crystal  space group  functional  result
Sr2TeH2  I4/mmm  r2SCAN  formation enthalpy -1.21 eV/atom
CrB-type TiB  -  AM05  electronic density of states near the Fermi level (within about 0.2 eV) 0.541 states/eV per atom; avg. Fermi velocity vF 3.679 10⁵ m/s
Au2 Cs2 Se1 Te5  C2  DD-RSH-CAM+SOC  theoretical Eg 1.36 eV
O6 Pb2 Ti1 Zr1  Pm  r2SCAN  ω_max(Γ) of the simulation cell 782.0 cm⁻¹